Sr2HfZrO6 [Amm2]; MACE-MPA-0 (machine-learned potential); average volume per atom: 14.6 Å³/atom
HfZrTaN3 [P-3m1]; PET-OMat-S (machine-learned potential); Hill shear modulus: 114.8 GPa; modulus of elasticity (Hill average): 301.3 GPa; C11: 410.9 GPa; C12: 176.1 GPa; C13: 218.8 GPa; C33: 365.6 GPa
Al2PAs [R3m]; WC; directionally averaged hole effective mass (harmonic mean): 0.277 m0
ZrWMo2Si4 [Pmm2]; r2SCAN; crystallographic density D_x: 7.668 g cm⁻³; mean nearest-neighbour (NN) spacing: 2.534 Å; a-axis lattice constant: 3.177 Å; unit-cell parameter b: 7.444 Å; cell parameter along the c axis: 5.305 Å; average distance from the W site to its 4 nearest neighbors: 2.510 Å
Pb2SO5 [C2/m]; PBEsol (remark: doubtful); directionally averaged hole effective mass (harmonic mean): 1.755 m0
LaNi2Si3 [P6/mmm], +2.4% biaxial strain in the (0001) plane; PET-OMAD-S (machine-learned potential); strain energy per atom: 11.82 meV per atom; mean in-plane stress (negative in compression): 5.065 GPa
Ta5N6 [P6_3/mcm], (0001) in-plane biaxial strain of -1%; PBEsol; lattice strain perpendicular to the (0001) planes: 0.659 %
Na2TaNbO6 [P4/m]; PBEsol; heat of formation: -2.64 eV atom⁻¹
AgCu2Al [F-43m]; SevenNet-0 (machine-learned potential); C11: 109.1 GPa; C12: 129.7 GPa; C44: 39.63 GPa
PtAl4 [Ccce]; PBEsol; electronic DOS in a window of about ±0.2 eV centered on the Fermi energy: 0.383 states/eV per atom
SrCaHf2O6 [P4/mmm]; HSE06@PBE; calculated minimum direct energy gap: 5.590 eV
NaFeSn2O6 [C2/c], (001) in-plane biaxial strain of +1.6%; r2SCAN (remark: not the ground state); d_max from Fe to its first coordination shell: 2.058 Å; lattice strain perpendicular to the (001) planes: -1.827 %
SrGaGeH [P3m1]; HSE06; calculated band gap: 0.99 eV
Pt2Ru2GeSi3 [Pm]; SevenNet-0 (machine-learned potential); lowest zone-centre optic mode frequency (negative when imaginary): 57.94 cm⁻¹
GeSb2Te4 [I-4m2], 0.5 GPa; PET-OMat-S (machine-learned potential); average volume per atom: 32.1 Å³/atom
HfTi3O8 [C222], ε_[010] = -1.2%, uniaxial; GFN1-xTB (tight binding) (remark: doubtful); CBM effective mass: 1.18 m0